## non-crystalline InGaZnO4 formed by cooling at 270 kelvin per picosecond, O atom (bonded to 2 In and 1 Zn; 3.36 Å from the defect) at an O vacancy (charge 0; the missing O was bonded to 1 In, 1 Ga and 2 Zn; nearest metals Zn at 1.8 Å, Ga at 1.9 Å, In at 2.0 Å, Zn at 2.5 Å and Zn at 3.7 Å)
LAK on r2SCAN geometries results
remark: such values missed their lab check; a learned potential made the glass
C_Q (e²qQ/h) of ¹⁷O: 4.98 MHz